Simulation summary

Compound; Symmetry; Case; Functional; Result; lab value
Li3CuAg4; I4/mmm; -; r2SCAN meta-GGA; "density 7.11 g/cm³; energy above competing phases 35 meV/atom; cohesive energy 2.61 eV/atom; states at Fermi level 0.28 per eV per atom"; -
monoclinic Bi2Pb4Se7; #12; -; r2SCAN+rVV10; "density 7.74 g/cm³; energy above competing phases 51 meV/atom; cohesive energy 3.33 eV/atom"; -
tetragonal CuKLaTe4; #129; -; r2SCAN+rVV10; "density 5.96 g/cm³; energy above competing phases 4 meV/atom; cohesive energy 3.80 eV/atom; states at Fermi level 0.36 per eV per atom"; -
monoclinic O9Sc2Zr3; #12; -; r2SCAN+rVV10; "density 4.46 g/cm³; energy above competing phases 345 meV/atom; cohesive energy 7.21 eV/atom"; -
hexagonal CSeTi2; #194; -; r2SCAN meta-GGA; "density 5.78 g/cm³; energy above competing phases -72 meV/atom; cohesive energy 6.10 eV/atom; states at Fermi level 0.28 per eV per atom"; -
monoclinic Ga3N20O56V; #5; -; r2SCAN+rVV10; "density 2.50 g/cm³; energy above competing phases 21 meV/atom; cohesive energy 3.85 eV/atom"; -
tetragonal S4SeZn5; #82; -; r2SCAN meta-GGA; "density 4.40 g/cm³; energy above competing phases 4 meV/atom; cohesive energy 3.12 eV/atom"; -
tetragonal indium vanadate (InVO4); #82; -; r2SCAN+rVV10; "density 3.06 g/cm³; energy above competing phases 215 meV/atom; cohesive energy 5.26 eV/atom"; InVO4 (phase not stated): density = 4.61 g/cm³ (crystalline phase)
Ga2SiSe; I-42d; -; r2SCAN meta-GGA; "density 4.42 g/cm³; energy above competing phases 37 meV/atom; cohesive energy 3.53 eV/atom"; -
orthorhombic CoZnZr; #74; -; r2SCAN meta-GGA; "density 7.80 g/cm³; energy above competing phases 75 meV/atom; cohesive energy 4.20 eV/atom; states at Fermi level 0.66 per eV per atom"; -
monoclinic GaMg2N4P; #7; -; r2SCAN meta-GGA; "density 3.88 g/cm³; energy above competing phases -4 meV/atom; cohesive energy 4.61 eV/atom"; -
Zr5CuSb3; P63/mcm; -; r2SCAN+rVV10; "density 7.94 g/cm³; energy above competing phases -63 meV/atom; cohesive energy 5.52 eV/atom; states at Fermi level 0.45 per eV per atom"; -
Cr8Ti7SnF48; I4/mmm; -; r2SCAN+U; "density 2.95 g/cm³; energy above competing phases 89 meV/atom"; -
tetragonal RuTe4Zr4; #87; no spin; r2SCAN meta-GGA; "density 7.31 g/cm³; cohesive energy 5.08 eV/atom; states at Fermi level 0.728 per eV per atom"; -
rhombohedral Se4TeZn5; #160; -; r2SCAN+rVV10; "density 5.44 g/cm³; energy above competing phases 20 meV/atom; cohesive energy 2.92 eV/atom"; -
orthorhombic thallium pentasulfide (Tl2S5); #19; -; r2SCAN+rVV10; "density 5.25 g/cm³; energy above competing phases -14 meV/atom; cohesive energy 3.05 eV/atom"; density = 5.19 g/cm³ (orthorhombic)